Compound  Symmetry  System  Functional  Remark  Result
Li<sub>3</sub>Tl<sub>2</sub>Br<sub>5</sub>  C2/m  +0.5% biaxial strain in the (001) plane  r²SCAN  -  lowest Γ-point phonon frequency excluding acoustic modes (imaginary reported as negative) 28.44 cm^-1; ε<sub>∞</sub> (isotropic average) 3.671; direction-averaged n(0) 1.916
Sc<sub>4</sub>SnC<sub>2</sub>Sb  P-6m2  -  HSE06  -  lowest Γ-point phonon frequency excluding acoustic modes (imaginary reported as negative) 61.17 cm^-1
Cd2HgSeTe2  Cm  -  r²SCAN  -  lowest Γ-point phonon frequency excluding acoustic modes (imaginary reported as negative) 25.37 cm^-1; direction-averaged lattice contribution to the thermal conductivity at 300 K 1.403 W/(m·K); orientation-averaged phonon thermal conductivity at 300 K for isotopically pure material 1.408 W/(m·K)
SnTaAsO<sub>6</sub>  P312  -  MACE-MPA-0 (machine-learned potential)  -  lowest Γ-point phonon frequency excluding acoustic modes (imaginary reported as negative) -134.6 cm^-1
Sc<sub>2</sub>Te  P4/nmm  -  MACE-MPA-0 (machine-learned potential)  -  lowest Γ-point phonon frequency excluding acoustic modes (imaginary reported as negative) 55.43 cm^-1
L21 TiNi<sub>2</sub>Ga  -  -  HSE06  -  lowest Γ-point phonon frequency excluding acoustic modes (imaginary reported as negative) 92.68 cm^-1
Al<sub>2</sub>Se<sub>2</sub>S  Cm  on the lattice of Ga2Se2S  rVV10  -  lowest Γ-point phonon frequency excluding acoustic modes (imaginary reported as negative) 49.16 cm^-1
Zr<sub>4</sub>Mo  C2/m  -  PET-OMAD-S (machine-learned potential)  -  lowest Γ-point phonon frequency excluding acoustic modes (imaginary reported as negative) 76.02 cm^-1
AlBN<sub>2</sub>  R3m  +0.75% uniaxial strain along [0001]  GGA-PBEsol  -  lowest Γ-point phonon frequency excluding acoustic modes (imaginary reported as negative) 153.1 cm^-1; direction-averaged lattice contribution to the thermal conductivity at 300 K 44.31 W/(m·K); lattice thermal conductivity perpendicular to the c axis at 300 K 49.85 W/(m·K); orientation-averaged phonon thermal conductivity at 300 K for isotopically pure material 45.07 W/(m·K)
YZn<sub>3</sub>InO<sub>6</sub>  R3m  -  SevenNet-l3i5+D3(BJ) (machine-learned potential)  -  lowest Γ-point phonon frequency excluding acoustic modes (imaginary reported as negative) 50.35 cm^-1
MgRhCuGa  Pmmm  -  GGA-PBEsol  -  lowest Γ-point phonon frequency excluding acoustic modes (imaginary reported as negative) 122.5 cm^-1
Mn<sub>2</sub>AlSi  P4/mmm  -  r²SCAN  doubtful: the cells may be in different spin or electronic states, so their differences needn't come from the stated change  lowest Γ-point phonon frequency excluding acoustic modes (imaginary reported as negative) 198.6 cm^-1
Li2AlCoO4  P2/m  -  r²SCAN  -  lowest Γ-point phonon frequency excluding acoustic modes (imaginary reported as negative) 246.9 cm^-1
BaSr<sub>3</sub>Cl<sub>4</sub>I<sub>4</sub>  I4mm  -  SevenNet-0 (machine-learned potential)  -  lowest Γ-point phonon frequency excluding acoustic modes (imaginary reported as negative) 25.69 cm^-1
LaCu<sub>2</sub>HgSi  I4mm  -  HSE06  -  lowest Γ-point phonon frequency excluding acoustic modes (imaginary reported as negative) 52.00 cm^-1
HfPt<sub>2</sub>Ga  P6<sub>3</sub>/mmc  -  HSE06  -  lowest Γ-point phonon frequency excluding acoustic modes (imaginary reported as negative) 62.95 cm^-1